| formula | space group | system | theory | remark | result |
|---|---|---|---|---|---|
| TiSnS4 (titanium tin sulfide) | - | two-dimensional structure | RPBE | - | conduction band minimum below the vacuum level 6.32 eV |
| Ba2CeMoO6 (barium cerium molybdenum oxide) | P4/mmm | - | LAK | doubtful | DOS spin polarization near EF 99.56 %; largest atomic spin magnetic moment 1.649 Bohr magnetons |